body-centered cubic Ta by PW91 (remark: doubtful: it includes the strain energy of another functional's geometry) → total energy with respect to the P42/mnm structure -6.01 meV/atom
wurtzite ZnO by r²SCAN (remark: doubtful: it includes the strain energy of another functional's geometry) → total energy with respect to the P42/mnm structure -33.05 meV/atom
zinc-blende BeO by MACE-MPA-0 (machine-learned potential) → total energy with respect to the P42/mnm structure -6.81 meV/atom